1. monoclinic RhTeBr (C2/m, no. 12), isolated sheet, 1 monolayer: HSE06+D3 ionization energy 6.29 eV
2. LuFeNO (P4/mmm): HSE (remark: doubtful: the run may have ended in a false, metastable or unconverged electronic or spin state) calculated band gap 0.00 eV
3. trigonal PdNiIn<sub>3</sub> (P-3m1, no. 164), (10-10) face, thickness t = 7.7 Å: PET-OMat-S (machine-learned potential) surface energy 0.98 J/m2
4. NaCl-type yttrium monosulfide, (001) face, thickness t = 10.9 Å: HSE work function 2.30 eV
5. monoclinic LaAuO<sub>3</sub> (P2<sub>1</sub>/m, no. 11), (100) face, thickness t = 3.8 Å: HSE calculated band gap 3.34 eV
6. tetragonal YFeIn<sub>5</sub> (P4/mmm, no. 123), neutral yttrium antisite on the iron site, calculated in a cell of 28 atoms: r²SCAN density of states within about 0.4 eV of the Fermi level 0.410 states/eV per atom, spin polarisation near the Fermi level 3.93 %, net spin moment of the cell 2.752 μB, largest spin moment on one atom 2.652 μB
7. tetragonal aluminum nitride (P4<sub>2</sub>/mnm, no. 136), substitutional scandium impurity at the aluminum site, 1 in every 32 substituted: HSE substitution energy -0.06 eV
8. tetragonal Sr<sub>2</sub>Cu<sub>2</sub>ZnO<sub>2</sub>Se<sub>2</sub> (I4/mmm, no. 139), (100) face, thickness t = 8.1 Å: GGA-PBEsol surface energy 0.81 J/m2
9. BaAg3Sn (I4mm), (100) surface, 9.9 Å film: mTASK work function 2.86 eV
10. trigonal BiSF (P3m1, no. 156), isolated sheet, 2 ML: rev-vdW-DF2 calculated band gap 1.17 eV
11. monoclinic CsTlF<sub>2</sub> (C2/m, no. 12): SevenNet-l3i5+D3(BJ) (machine-learned potential) formation energy -2.27 eV/atom
12. ilmenite-type nickel(II) titanate: PBEsol+U (remark: not the ground state) largest spin moment on one atom 1.783 μB; vs measured: ordered moment 2.2 μB (trigonal, for Ni, 4.2 K)
13. tetragonal BaAlSiF (P4/nmm, no. 129), (100) face, thickness t = 12.6 Å: GGA-PBEsol surface energy 0.75 J/m2
14. monoclinic Ba<sub>2</sub>CN<sub>2</sub>I<sub>2</sub> (C2/m, no. 12): HSE calculated band gap 4.67 eV
15. trigonal In<sub>3</sub>Ga<sub>3</sub>AsSb<sub>5</sub> (P3m1, no. 156), neutral indium monovacancy (site 1 of 3), calculated in a cell of 36 atoms: B1WC (remark: doubtful) net spin moment of the cell 0.500 μB, largest spin moment on one atom 0.080 μB
16. tetragonal ordered V<sub>6</sub>Mo<sub>0.5</sub>W<sub>0.5</sub>Mn (I4/mmm, no. 139): PET-OMat-S (machine-learned potential) transverse speed of sound in a polycrystal 2.034 km/s, elastic Debye temperature 290.1 K
17. rhombohedral IGZO (R3m, no. 160), neutral nitrogen at an interstitial site, relative to the pure elements, supercell of 28 atoms: MACE-MPA-0 (machine-learned potential) formation energy 3.94 eV
18. orthorhombic ordered Cd<sub>0.5</sub>Hg<sub>0.5</sub>S<sub>0.5</sub>Se<sub>0.5</sub> (Pmn2<sub>1</sub>, no. 31), (100) face, thickness t = 4.2 Å: HSE calculated band gap 2.66 eV
19. NaAcPo2 (R-3m), (10-10) surface, 8.3 Å film: HSE mean distance to the nearest neighbour 3.140 Å, distance between the film's outermost nuclei 7.527 Å, shortest distance between two atoms 2.937 Å
20. titanium orthosilicate, film, in (010) orientation,, roughly 9 angstroms thick, using the ordered phase's crystallographic axes, outermost oxygen atoms replaced by sulfur: GGA-PBEsol ionization energy 6.50 eV
21. CoGaGe, film, in (110) orientation,, ≈10-Å-thick layer, indices in the ordered crystal's lattice basis: HSE density of states within about 0.2 eV of the Fermi level 0.427 states/eV per atom
22. Cu3NbS3Se (R3m), Co substituting for Cu, 1 in 12: r²SCAN+rVV10 (remark: doubtful: it includes the strain energy of another functional's geometry) substitution energy 0.23 eV
23. rhombohedral In<sub>3</sub>Al<sub>2</sub>N<sub>2</sub>P<sub>3</sub> (R3m, no. 160), (11-20) face, thickness t = 3.8 Å: optB88-vdW electron affinity 3.77 eV
24. triclinic Cu<sub>7</sub>GaAl<sub>4</sub> (P-1, no. 2): r²SCAN formation energy -0.18 eV/atom